Task: estimate the DFT (LDA) result for Zr6Al2CO (C2/m, monoclinic).
Answer: ΔHf -1.08 eV/atom

Q: What does DFT (LDA) give for In6GaAlN8 (P3m1, trigonal) (+1.5% (0001) biaxial strain)?
A: The (0001) out-of-plane strain is -1.084 %.

Q: What does DFT (PBEsol) give for InGaAlP3 (P3m1, trigonal)?
A: The softest optical mode frequency at q = 0 (negative if unstable) is 59.33 cm-1.

Q: What does PET-OMat-S (machine-learned potential) give for NiPd (P4/nmm, tetragonal)?
A: The GH is 64.44 GPa, the isotropic Young's modulus in the Voigt–Reuss–Hill (VRH) scheme is 172.6 GPa, the stiffness matrix element C11 is 265.2 GPa, the stiffness matrix element C12 is 117.5 GPa, the stiffness matrix element C13 is 159.7 GPa and the stiffness matrix element C33 is 207.1 GPa.